Calculated properties

AuAgIn [P6_3/mmc, no. 194]; revPBE; mean density of states in a window of roughly ±0.2 eV centred on EF: 0.217 states/eV per atom
yttrium niobate [P-4m2, no. 115], at 20 GPa; GGA-PBEsol; hole effective mass mh* harmonically averaged over directions: 1.232 m₀
PbTiO2S [P4/mmm, no. 123], at 7.5 GPa; PET-OMat-S (machine-learned potential); lowest ω_opt(Γ) (< 0 if imaginary): -263.2 cm^-1
Nd3NiGaSe7 [P6_3, no. 173]; GGA-PBE; formation enthalpy: -1.60 eV/atom
lithium indium telluride [P-4m2, no. 115]; rev-vdW-DF2; calculated band gap Eg: 0.73 eV [experiment: LiInTe2 (tetragonal, I-42d): band gap 1.5 eV (direct)]
cesium hexabromoselenate [Fm-3m, no. 225]; PET-OMAD-S (machine-learned potential); bulk modulus: 9 GPa
LaZn3C2 [P6/mmm, no. 191]; r2SCAN+rVV10; atomic volume: 13.6 Å³/atom
pyrite-type CdSe2, +2% biaxial strain in the (001) plane; GGA-PBEsol; calculated minimum direct energy gap: 0.691 eV
InGaAl2Se6 [R3], +2.4% biaxial strain in the (0001) plane; GGA-PBE; relative change in the (0001) interplanar spacing: -1.632 %
wurtzite silicon carbide, -3% uniaxial strain along [1-100]; GW (G0W0@LDA); calculated minimum direct energy gap: 4.971 eV [experiment: unstrained SiC (3C, F-43m): smallest direct gap 6.0 eV (298 K)]
AuPb4 [Ccce, no. 68]; PBEsol+D3(BJ); mean density of states in a window of roughly ±0.2 eV centred on EF: 0.523 states/eV per atom
ZnWO3 [C2/m, no. 12]; r²SCAN (remark: without LO-TO splitting); top zone-centre optical mode: 773 cm^-1
InGaAl2N4 [P3m1, no. 156]; GGA-PBE (remark: without LO-TO splitting); top zone-centre optical mode: 766 cm^-1
Ti4CrAlN2 [P-6m2, no. 187], +1% uniaxial strain along [0001]; GGA-PBEsol; calculated band gap Eg: 0.00 eV
WMoO6 [P4mm, no. 99], +1.6% uniaxial strain along [100], other dimensions held; GGA-PBE; average distance from each atom to its closest neighbor: 1.822 angstrom; d_min(O–first shell): 1.710 angstrom; maximum first-shell bond length around oxygen: 1.919 angstrom
AgCuIn2 [Pmm2]; PET-MAD-S 1.6 (machine-learned potential); formation enthalpy: 0.08 eV/atom